{"compound": "interstitial hydrogen in amorphous indium gallium zinc oxide (In:Ga:Zn = 3:2:1)", "method": "HSE06 (relaxed in HSE06)", "remark": "a learned potential made the glass; not checked against measurements; only 14 of 32 sites gave a value; in r2SCAN it would probably ionise first at some sites; a larger cell would probably lower r2SCAN's barrier at some sites", "standard deviation over sites of the lowest single-hop barrier (charge -1, from H on metal to a hydroxyl) [eV]": 0.28}
{"compound": "gallium zinc oxide (amorphous, 2 Ga per 1 Zn)", "system": "Ga atom (neighbours O at 1.82, 1.84 and 1.88 Å; nearest metal Ga at 2.74 Å; 1.58 Å from the defect) with the most spin in its sphere at an O vacancy (charge +1; the missing O was bonded to 3 Ga; nearest metals Ga at 1.6 Å, Ga at 1.9 Å, Ga at 2.1 Å, Zn at 3.2 Å and Ga at 3.2 Å)", "method": "HSE06 on r2SCAN geometries", "remark": "a learned potential made the glass; this form is never the stable one in HSE06", "net s spin on the atom (in its PAW sphere) [electrons]": 0.072, "net p spin on the atom (in its PAW sphere) [electrons]": 0.084, "net d spin on the atom (in its PAW sphere) [electrons]": 0.013}
{"compound": "gaseous Ta(NEt)F3⁺", "system": "doublet, cation of: (ethylimido)trifluorotantalum", "method": "ωB97X-D3(BJ)", "Hirshfeld charge on the Ta atom [e]": 1.19, "Hirshfeld charge on the ethylimido ligand [e]": 0.23, "Hirshfeld charge on each F atom [e]": -0.14, "Hirshfeld spin population on the Ta atom": 0.12, "Hirshfeld spin population on the ethylimido ligand": 0.84, "Hirshfeld spin population on each F atom": 0.02}
{"compound": "gas-phase dissociation SnH3(NEt2)⁻ → SnH2(NEt2) + H⁻", "method": "ωB97M-V//ωB97X-D3(BJ)", "remark": "not checked against measurements; the ion is at best metastable", "dissociation energy at 0 K [eV]": 2.04}
{"compound": "α-Al2O3", "space_group": "R-3c", "system": "(H_{i} + F_{O}) complex, charge 0, C1 symmetry, atom: the defect's H, with 2 Al, 1 F and 1 O as neighbours", "method": "r²SCAN", "single-atom (Einstein) wavenumber (stiffest axis, with all other atoms held) [cm-1]": 1789, "single-atom (Einstein) wavenumber (middle axis, with all other atoms held) [cm-1]": 1335, "single-atom (Einstein) wavenumber (softest axis, with all other atoms held) [cm-1]": 968}
{"compound": "gaseous WCl5(NEtMe)⁺", "system": "doublet, cation of: pentachloro(ethylmethylamido)tungsten", "method": "ωB97X-D3(BJ)", "remark": "the ion is at best metastable", "zero-point energy [eV]": 3.229}
{"compound": "Cu(hfac)2 adsorbed on Al-terminated θ-CuAl2(001) precovered with 2.7 CH3 per nm²", "system": "1.83 nm² cell, hfac: hexafluoroacetylacetonate", "method": "rev-vdW-DF2", "remark": "the surface itself rearranges; it may split as it lands", "shortest bond from adsorbate Cu to surface Cu [Å]": 2.41, "shortest bond from adsorbate Cu to surface Al [Å]": 2.59, "shortest bond from adsorbate O to surface Al [Å]": 1.76, "shortest bond from adsorbate C to surface Al [Å]": 2.10, "longest Cu-O bond length within the adsorbate [Å]": 2.10, "longest O-C bond length within the adsorbate [Å]": 1.49}
{"compound": "bare copper(111)", "system": "reaction [C4H9S]* + HfCl4 → Cl* + [C4H9S]HfCl3 at a full inhibitor layer of butanethiol (bound by BuSH → C4H9S* + ½ H2; 6.1 per nm²), less one molecule per cell,, 1.48 nm² of surface per supercell", "method": "r2SCAN+rVV10", "remark": "not checked against measurements; from a constrained structure, not a true saddle; the products lie above the transition state; the top may be a constrained point on the way into the layer", "transition-state energy (relative to the separated reactants) [eV]": 0.35}
{"compound": "the second intermediate in the aqueous cleavage of the Si-Si bond of Si(OH)2F-SiH3 (a cluster model of silicon) by F⁻", "system": "3 further explicit waters, etchant at 1 mol/L, associative path; at this point: with the bond broken and a new group on the center", "method": "ωB97M-V/SMD//B3LYP-D4", "intrinsic atomic orbital charge on the central Si [e]": 2.04, "intrinsic atomic orbital charge on the leaving Si [e]": -0.24}
{"compound": "H interstitial near the amorphous Al2O3/amorphous InGa3Zn2O8 interface", "system": "0.6 Å from interface 1 in a-InGa3Zn2O8, bonded to 1 O for q = +1 and to 1 Zn for q = -1", "method": "TASK", "remark": "one site in one model; the glass itself may hold the carrier; the same calculation in HSE06 missed its lab check", "transition level above valence band of amorphous InGa3Zn2O8 (+1/-1) [eV]": 2.55}
{"compound": "CoAl", "space_group": "Pm-3m", "system": "freestanding [100]-oriented nanowire, 1.27 nm in diameter,, 32 atoms/cell, cell formula Al16Co16", "method": "r2SCAN on rescaled PBEsol geometries", "remark": "this method missed its lab check on elements' work functions", "work function [eV]": 4.17}
{"compound": "amorphous In-Ga-Zn-O (In:Ga:Zn = 1:1:2)", "system": "In atom (bonded to 6 O; 3.34 Å from the defect) at an O vacancy holding one H (charge +1; as H on metal; the missing O was bonded to 1 In, 1 Ga and 2 Zn; nearest metals Zn at 1.9 Å, Ga at 1.9 Å, In at 2.2 Å, Zn at 2.4 Å and In at 3.4 Å)", "method": "HSE06 on r2SCAN geometries", "remark": "such values missed their lab check, which had only other elements; a learned potential made the glass; the sign means little, as η is near 1", "quadrupole coupling C_Q of ¹¹⁵In [MHz]": 374}